Calculated properties

Fe4Co3Ni [Im-3m, No. 229] by r2SCAN -> calculated density 8.35 g/cm³, energy above the lowest-energy combination of other phases 43 meV atom⁻¹, cohesive energy 4.83 eV per atom, total DOS at the Fermi energy 0.77 per eV per atom
Al7B18 [R-3m, No. 166] by r2SCAN -> calculated density 2.88 g/cm³, energy above the lowest-energy combination of other phases 41 meV atom⁻¹, cohesive energy 5.48 eV per atom, total DOS at the Fermi energy 0.16 per eV per atom
Al2Si7As2 [R3m, No. 160] by r2SCAN -> calculated density 2.86 g/cm³, energy above the lowest-energy combination of other phases 37 meV atom⁻¹, total DOS at the Fermi energy 0.06 per eV per atom
Na15Sc2Se3 [R-3m] by r2SCAN -> calculated density 1.65 g/cm³, energy above the lowest-energy combination of other phases 35 meV atom⁻¹, cohesive energy 2.13 eV per atom, total DOS at the Fermi energy 0.44 per eV per atom
La6(B3O9)(BO3)3 [Pm] by r2SCAN -> calculated density 5.03 g/cm³, energy above the lowest-energy combination of other phases 42 meV atom⁻¹, cohesive energy 7.03 eV per atom; vs observed: La6(B3O9)(BO3)3 (high-temperature monoclinic, P21/m): density = 5.12 g/cm³ (X-ray density)
Al4Zr3O12 [P4/nbm, No. 125] by r2SCAN -> calculated density 4.29 g/cm³, energy above the lowest-energy combination of other phases 93 meV atom⁻¹, cohesive energy 6.87 eV per atom
TlNi3ScHf3Te8 [P3m1, No. 156] by r2SCAN -> calculated density 7.29 g/cm³, energy above the lowest-energy combination of other phases 28 meV atom⁻¹, cohesive energy 4.45 eV per atom, total DOS at the Fermi energy 0.12 per eV per atom
MgGeP2 [P-4m2] by r2SCAN -> calculated density 3.00 g/cm³, energy above the lowest-energy combination of other phases 72 meV atom⁻¹, cohesive energy 3.42 eV per atom; vs observed: MgGeP2 (sphalerite, F-43m): density = 2.92 g/cm³ (298 K, X-ray)
BaCuF4 [I4/mcm, No. 140] by r2SCAN+U -> calculated density 4.69 g/cm³, energy above the lowest-energy combination of other phases 28 meV atom⁻¹
Y2Mn3Fe [R-3m, No. 166] by r2SCAN -> calculated density 5.70 g/cm³, energy above the lowest-energy combination of other phases 87 meV atom⁻¹, cohesive energy 3.75 eV per atom, total DOS at the Fermi energy 0.88 per eV per atom
CsCaInS3 [Cmcm, No. 63] by optB88-vdW -> calculated density 3.58 g/cm³, energy above the lowest-energy combination of other phases 64 meV atom⁻¹
ZnBe4Te5 [I-4m2, No. 119] by r2SCAN+rVV10 -> calculated density 5.23 g/cm³, energy above the lowest-energy combination of other phases 12 meV atom⁻¹, cohesive energy 3.44 eV per atom
InGa2Se3S [Cc, No. 9], no spin by r2SCAN+rVV10 -> calculated density 4.81 g/cm³, cohesive energy 3.51 eV per atom
Li14Mg4Cd2ZnSi7Te28 [Cm] by r2SCAN -> calculated density 4.14 g/cm³, energy above the lowest-energy combination of other phases 7 meV atom⁻¹, cohesive energy 3.00 eV per atom
Ca2YS3 [P-3m1, No. 164] by r2SCAN -> calculated density 3.30 g/cm³, energy above the lowest-energy combination of other phases 12 meV atom⁻¹, cohesive energy 5.24 eV per atom, total DOS at the Fermi energy 0.21 per eV per atom
NaBiTe2 [Fd-3m, No. 227] by r2SCAN+rVV10 -> calculated density 6.30 g/cm³, energy above the lowest-energy combination of other phases -58 meV atom⁻¹, cohesive energy 2.81 eV per atom
ZnGeTeO6 [P42nm, No. 102] by r2SCAN -> calculated density 6.42 g/cm³, energy above the lowest-energy combination of other phases 9 meV atom⁻¹, cohesive energy 4.16 eV per atom
Os4GaGe3 [R3, No. 146] by r2SCAN+rVV10 -> calculated density 15.16 g/cm³, energy above the lowest-energy combination of other phases 169 meV atom⁻¹, cohesive energy 6.12 eV per atom, total DOS at the Fermi energy 0.46 per eV per atom
Cs7RbSn4Br6Cl18 [Cmm2, No. 35] by r2SCAN -> calculated density 3.65 g/cm³, energy above the lowest-energy combination of other phases 4 meV atom⁻¹, cohesive energy 3.09 eV per atom
Y2HfO2N2 [Pbam] by r2SCAN -> calculated density 7.49 g/cm³, cohesive energy 7.02 eV per atom
NaScTiO4 [Pnma, No. 62] by r2SCAN -> calculated density 3.88 g/cm³, energy above the lowest-energy combination of other phases 13 meV atom⁻¹, cohesive energy 6.26 eV per atom
MnFeP4 [P2/m, No. 10] by r2SCAN -> calculated density 4.99 g/cm³, cohesive energy 3.98 eV per atom
LaGaSnO5 [Pbam, No. 55] by r2SCAN -> calculated density 6.50 g/cm³, energy above the lowest-energy combination of other phases 48 meV atom⁻¹, cohesive energy 5.57 eV per atom
LiC6 [P6/mmm, No. 191] by r2SCAN -> calculated density 2.22 g/cm³, energy above the lowest-energy combination of other phases 2 meV atom⁻¹, cohesive energy 6.78 eV per atom, total DOS at the Fermi energy 0.16 per eV per atom